Computed values

Formula; System; Theory; Remark; Ground-state partial charge on Si from Bader analysis [e]; q_Bader(Si) with the core hole (hole charge included) [e]
NH2/H-terminated Si(100)-(2×1) (one of each per dimer, all NH2 on the same side of the dimer row); "surface Si atom (bonded to N and 2 Si, and to F of the adsorbate; 1.6 Å below the adsorbate-free surface's top heavy atom) beside reacted XeF2 (split into Xe (with no bond to the surface) and 2 × F (on Si)), coverage 0.85 per nm²"; r2SCAN on r2SCAN+rVV10 geometries; other products may be lower; 1.52; 0.79